Task: estimate the PBEsol + Boltzmann transport result for D1a WNi4 (remark: the same calculation in r2SCAN missed its lab check).
Answer: ρ_ph along the a axis at 295 K 31.8 μΩ-cm, ρ_ph along the c axis at 295 K 19.1 μΩ-cm and average electrical resistivity over crystal directions at 295 K, phonon scattering only 26.0 μΩ-cm

Q: What does PBEsol + Boltzmann transport give for Heusler Ni2ZnGe (remark: the same calculation in r2SCAN missed its lab check)?
A: The phonon-limited electrical resistivity at 295 K is 16.5 μΩ-cm and the phonon-limited electrical resistivity at 373 K is 21.1 μΩ-cm.